Computed values

gaseous triazole, name: 1,2,4-triazole; ωB97M-V//ωB97X-D3(BJ); C 2p share of the orbital emptied by vertical ionization: 52 %; N 2p share of the orbital emptied by vertical ionization: 47 %; root-mean-square radius of the orbital emptied by vertical ionization: 1.5 Å
gaseous CCl2Br, name: bromodichloromethyl radical; ωB97M-V//ωB97X-D3(BJ); C 2p share of the orbital emptied by vertical ionization: 46 %; Cl 3p share of the orbital emptied by vertical ionization: 29 %; Br 4p share of the orbital emptied by vertical ionization: 16 %; share of the orbital emptied by vertical ionization that lies outside the free atoms' occupied shells: 5 %; root-mean-square radius of the orbital emptied by vertical ionization: 1.7 Å
gaseous CH2Ph, name: benzyl radical; ωB97M-V//ωB97X-D3(BJ); C 2p share of the orbital emptied by vertical ionization: 100 %; root-mean-square radius of the orbital emptied by vertical ionization: 2.1 Å
gaseous ZrCl4(C2H4), name: tetrachloro(ethylene)zirconium; ωB97M-V//ωB97X-D3(BJ); C 2p share of the orbital emptied by vertical ionization: 54 %; Cl 3p share of the orbital emptied by vertical ionization: 43 %; root-mean-square radius of the orbital emptied by vertical ionization: 2.3 Å
gaseous HfCp2F2, name: bis(cyclopentadienyl)difluorohafnium; ωB97M-V//ωB97X-D3(BJ); C 2p share of the orbital emptied by vertical ionization: 85 %; Hf 5d share of the orbital emptied by vertical ionization: 7 %; F 2p share of the orbital emptied by vertical ionization: 6 %; root-mean-square radius of the orbital emptied by vertical ionization: 2.5 Å
gaseous Ga(vinyl), name: vinylgallium; ωB97M-V//ωB97X-D3(BJ); C 2p share of the orbital emptied by vertical ionization: 30 %; Ga 4s share of the orbital emptied by vertical ionization: 28 %; Ga 4p share of the orbital emptied by vertical ionization: 26 %; H 1s share of the orbital emptied by vertical ionization: 7 %; C 2s share of the orbital emptied by vertical ionization: 6 %; share of the orbital emptied by vertical ionization that lies outside the free atoms' occupied shells: 4 %
gaseous SiEtF3, name: ethyltrifluorosilane; ωB97M-V//ωB97X-D3(BJ); C 2p share of the orbital emptied by vertical ionization: 54 %; H 1s share of the orbital emptied by vertical ionization: 19 %; F 2p share of the orbital emptied by vertical ionization: 14 %; Si 3s share of the orbital emptied by vertical ionization: 5 %; Si 3p share of the orbital emptied by vertical ionization: 4 %; root-mean-square radius of the orbital emptied by vertical ionization: 1.7 Å
gaseous Al(allyl)Me2, name: (allyl)dimethylaluminium; ωB97M-V//ωB97X-D3(BJ); C 2p share of the orbital emptied by vertical ionization: 84 %; Al 3p share of the orbital emptied by vertical ionization: 8 %; root-mean-square radius of the orbital emptied by vertical ionization: 1.8 Å
gaseous InH2Me, name: dihydrido(methyl)indium; ωB97M-V//ωB97X-D3(BJ); C 2p share of the orbital emptied by vertical ionization: 56 %; H 1s share of the orbital emptied by vertical ionization: 22 %; In 5p share of the orbital emptied by vertical ionization: 16 %; root-mean-square radius of the orbital emptied by vertical ionization: 1.8 Å
gaseous Zn(CH2tBu)Cl, name: chloro(neopentyl)zinc; ωB97M-V//ωB97X-D3(BJ); C 2p share of the orbital emptied by vertical ionization: 68 %; Cl 3p share of the orbital emptied by vertical ionization: 12 %; Zn 4s share of the orbital emptied by vertical ionization: 10 %; H 1s share of the orbital emptied by vertical ionization: 4 %; root-mean-square radius of the orbital emptied by vertical ionization: 2.0 Å
gaseous 1-C4H8, name: 1-butene; ωB97M-V//ωB97X-D3(BJ); C 2p share of the orbital emptied by vertical ionization: 90 %; H 1s share of the orbital emptied by vertical ionization: 8 %; root-mean-square radius of the orbital emptied by vertical ionization: 1.5 Å
gaseous BCl2(OPh), name: dichloro(phenoxy)borane; ωB97M-V//ωB97X-D3(BJ); C 2p share of the orbital emptied by vertical ionization: 88 %; O 2p share of the orbital emptied by vertical ionization: 8 %; root-mean-square radius of the orbital emptied by vertical ionization: 1.9 Å
gaseous ZnMe(CF3), name: methyl(trifluoromethyl)zinc; ωB97M-V//ωB97X-D3(BJ); C 2p share of the orbital emptied by vertical ionization: 58 %; F 2p share of the orbital emptied by vertical ionization: 20 %; C 2s share of the orbital emptied by vertical ionization: 14 %; share of the orbital emptied by vertical ionization that lies outside the free atoms' occupied shells: 7 %; root-mean-square radius of the orbital emptied by vertical ionization: 2.1 Å
gaseous GeH3Me, name: methylgermane; ωB97M-V//ωB97X-D3(BJ); C 2p share of the orbital emptied by vertical ionization: 50 %; Ge 4p share of the orbital emptied by vertical ionization: 26 %; H 1s share of the orbital emptied by vertical ionization: 20 %; root-mean-square radius of the orbital emptied by vertical ionization: 1.6 Å
gaseous AlMe2Br, name: bromodimethylaluminium; ωB97M-V//ωB97X-D3(BJ); C 2p share of the orbital emptied by vertical ionization: 49 %; Br 4p share of the orbital emptied by vertical ionization: 41 %; root-mean-square radius of the orbital emptied by vertical ionization: 2.2 Å
gaseous HfMeCl3, name: trichloro(methyl)hafnium; ωB97M-V//ωB97X-D3(BJ); C 2p share of the orbital emptied by vertical ionization: 68 %; Hf 5d share of the orbital emptied by vertical ionization: 14 %; H 1s share of the orbital emptied by vertical ionization: 4 %; root-mean-square radius of the orbital emptied by vertical ionization: 1.4 Å
gaseous ZnCl(dmp), name: chloro(3-dimethylaminopropyl)zinc; ωB97M-V//ωB97X-D3(BJ); C 2p share of the orbital emptied by vertical ionization: 46 %; N 2p share of the orbital emptied by vertical ionization: 24 %; H 1s share of the orbital emptied by vertical ionization: 10 %; Zn 4s share of the orbital emptied by vertical ionization: 5 %; Cl 3p share of the orbital emptied by vertical ionization: 5 %; root-mean-square radius of the orbital emptied by vertical ionization: 2.1 Å
gaseous CF3OCF=CF2, name: perfluoro(methyl vinyl ether); ωB97M-V//ωB97X-D3(BJ); C 2p share of the orbital emptied by vertical ionization: 56 %; F 2p share of the orbital emptied by vertical ionization: 29 %; O 2p share of the orbital emptied by vertical ionization: 6 %; share of the orbital emptied by vertical ionization that lies outside the free atoms' occupied shells: 8 %; root-mean-square radius of the orbital emptied by vertical ionization: 1.5 Å
gaseous SnMe3(iPr), name: isopropyltrimethyltin; ωB97M-V//ωB97X-D3(BJ); C 2p share of the orbital emptied by vertical ionization: 62 %; Sn 5p share of the orbital emptied by vertical ionization: 17 %; H 1s share of the orbital emptied by vertical ionization: 16 %; root-mean-square radius of the orbital emptied by vertical ionization: 2.0 Å
gaseous AlCl2(dmp), name: dichloro(3-dimethylaminopropyl)aluminium; ωB97M-V//ωB97X-D3(BJ); C 2p share of the orbital emptied by vertical ionization: 58 %; Cl 3p share of the orbital emptied by vertical ionization: 20 %; H 1s share of the orbital emptied by vertical ionization: 7 %; N 2p share of the orbital emptied by vertical ionization: 4 %; root-mean-square radius of the orbital emptied by vertical ionization: 2.0 Å
gaseous ZnMePh, name: methyl(phenyl)zinc; ωB97M-V//ωB97X-D3(BJ); C 2p share of the orbital emptied by vertical ionization: 98 %; root-mean-square radius of the orbital emptied by vertical ionization: 1.8 Å
gaseous MgCpH, name: (cyclopentadienyl)hydridomagnesium; ωB97M-V//ωB97X-D3(BJ); C 2p share of the orbital emptied by vertical ionization: 98 %; root-mean-square radius of the orbital emptied by vertical ionization: 1.7 Å
gaseous C6H5Br, name: bromobenzene; ωB97M-V//ωB97X-D3(BJ); C 2p share of the orbital emptied by vertical ionization: 69 %; Br 4p share of the orbital emptied by vertical ionization: 29 %; root-mean-square radius of the orbital emptied by vertical ionization: 2.2 Å
gaseous ZnEt2(AsH3), name: (arsine)diethylzinc; ωB97M-V//ωB97X-D3(BJ); C 2p share of the orbital emptied by vertical ionization: 79 %; H 1s share of the orbital emptied by vertical ionization: 10 %; C 2s share of the orbital emptied by vertical ionization: 6 %; share of the orbital emptied by vertical ionization that lies outside the free atoms' occupied shells: 5 %; root-mean-square radius of the orbital emptied by vertical ionization: 2.3 Å